Calculated properties

bare Co(0001), surface Co atom (bonded to 9 Co, and to W of the adsorbate; level with the adsorbate-free surface's top heavy atom) beside the adsorbed product of the step WF5* → WF4* + F* (earlier: WF6 dissociates at its bond to F), coverage 1.19 per nm² by r2SCAN on r2SCAN+rVV10 geometries (remark: the product may have lower forms) => Bader charge of Co (ground state) -0.37 e, Bader charge of Co (with the core hole, counting its charge) -0.37 e, local spin moment of Co (ground state) 1.07 μB, local spin moment of Co (with the core hole) 0.15 μB
clean Cu(111), Co atom (bonded to 3 C and N, and to 3 Cu of the surface) of intact adsorbed Co(CO)3(NO), coverage 1.14 × 10¹⁴ cm⁻² by r2SCAN on r2SCAN+rVV10 geometries => Bader charge of Co (ground state) 0.56 e, Bader charge of Co (with the core hole, counting its charge) 0.42 e, adsorbate's gain of Bader electrons with the core hole (which overstates the charge transfer) 0.90